DFT results

Within PBE, Zr4CBi4 (I4/mmm) is found to have a density of states N(E) averaged over approximately E_F ± 0.2 eV of 0.978 states/eV per atom.